Simulation summary

Crystal  Space group  Theory  Elastic Debye temperature [K]  measured
Zr₂NbCo₂  Immm  HSE06  318.1  -
Ba₂SbAsO₇  Imma  SevenNet-l3i5 (machine-learned potential)  467.6  -
Cu₂GaBS₄  I4̄2m  PBEsol  432.5  -
In₃GaAlAs₅  Cm  PBEsol  274.5  -
HfNbTa2C4  P2/m  PBEsol  619.1  -
Tl  P63/mmc  PBEsol  80.60  Debye temperature 78.5 K (α, A3)
SnPbSi  Imm2  LDA  215.3  -
LaYS2  P4/mmm  HISS  349.3  -
Rb₂KInI₄  P2/m  PBEsol  113.9  -
CsNaCdS₂  I4̄m2  PBEsol  196.8  -
ScTaN2O  Fmm2  PBEsol  374.9  -
MnHfF6  P-1  PET-OMat-S (machine-learned potential)  324.9  -
Cu₂Te₂Se  R3̄m  r2SCAN  162.3  -
ZrIn2Al  I4/mmm  PBEsol  365.5  -
NbRu7  Cmm2  PBEsol  534.9  -
MgHg₂Zn₅Te₈  P3m1  PBEsol  186.5  -